{"compound": "CuSiS3", "space_group": "C2/m", "method": "r²SCAN+rVV10", "avg. NN distance at the Cu site (4 neighbors) [Å]": 2.309}
{"compound": "Cu2HgCl2Br2", "space_group": "C2", "method": "DFT-r2SCAN", "avg. NN distance at the Cu site (4 neighbors) [Å]": 2.378}